Ca2RhIrGe2 in Ibam
functional: r2SCAN
states at Fermi level with spin-orbit coupling: 0.48 per eV per atom

La8GeSb5 in I-4, no. 82
functional: r2SCAN+rVV10
states at Fermi level with spin-orbit coupling: 1.09 per eV per atom

HfAu2 in I4/mmm, no. 139
functional: r2SCAN
states at Fermi level with spin-orbit coupling: 0.38 per eV per atom

Ca2Ir3PdGa4 in P-4m2, no. 115
functional: r2SCAN
states at Fermi level with spin-orbit coupling: 0.36 per eV per atom

VTe2 in P-6m2, no. 187
functional: r2SCAN+rVV10
states at Fermi level with spin-orbit coupling: 0.19 per eV per atom

Sr4SbAs in P4/mmm, no. 123
functional: r2SCAN+rVV10
states at Fermi level with spin-orbit coupling: 0.44 per eV per atom

Y4PtAl in F-43m, no. 216
functional: r2SCAN
states at Fermi level with spin-orbit coupling: 0.89 per eV per atom
cohesive energy with spin-orbit coupling: 4.85 eV/atom

Hf4NiGe in I422
functional: r2SCAN
states at Fermi level with spin-orbit coupling: 1.20 per eV per atom

Au5ZnGa in Cmcm, no. 63
functional: r2SCAN
states at Fermi level with spin-orbit coupling: 0.27 per eV per atom

ScZrPTe in R3m, no. 160
functional: r2SCAN
states at Fermi level with spin-orbit coupling: 0.18 per eV per atom

CsIrV2O8 in P-3
functional: r2SCAN
states at Fermi level with spin-orbit coupling: 0.13 per eV per atom

Sc2Ir5InB2 in P4/mbm, no. 127
functional: r2SCAN
states at Fermi level with spin-orbit coupling: 0.15 per eV per atom

BaAu2Al in P63/mmc, no. 194
functional: r2SCAN
states at Fermi level with spin-orbit coupling: 0.40 per eV per atom

Ca3CuSn3 in C2/m, no. 12
functional: r2SCAN
states at Fermi level with spin-orbit coupling: 0.25 per eV per atom

Ba4AuIn2 in I4/mmm, no. 139
functional: r2SCAN
states at Fermi level with spin-orbit coupling: 0.81 per eV per atom

Pt2NiIn in P4/mmm
functional: r2SCAN
states at Fermi level with spin-orbit coupling: 0.56 per eV per atom

PtAu in Cmmm, no. 65
functional: r2SCAN
states at Fermi level with spin-orbit coupling: 0.54 per eV per atom

PdAu5In2 in Pbam, no. 55
functional: r2SCAN
states at Fermi level with spin-orbit coupling: 0.34 per eV per atom

Rh2Sb in Pnma, no. 62
functional: r2SCAN
states at Fermi level with spin-orbit coupling: 0.62 per eV per atom

MgNiIrSn in F-43m
functional: r2SCAN
states at Fermi level with spin-orbit coupling: 0.59 per eV per atom

LaScPt2Zn in I-4m2, no. 119
functional: r2SCAN
states at Fermi level with spin-orbit coupling: 0.67 per eV per atom
cohesive energy with spin-orbit coupling: 4.98 eV/atom

Au6Zn6Ga in P6/mmm, no. 191
functional: r2SCAN
states at Fermi level with spin-orbit coupling: 0.26 per eV per atom

Ni2IrCu in P4/mmm, no. 123
functional: r2SCAN
states at Fermi level with spin-orbit coupling: 0.85 per eV per atom
cohesive energy with spin-orbit coupling: 4.81 eV/atom

La2Pt6AlB in I4mm, no. 107
functional: r2SCAN
states at Fermi level with spin-orbit coupling: 0.16 per eV per atom
cohesive energy with spin-orbit coupling: 5.82 eV/atom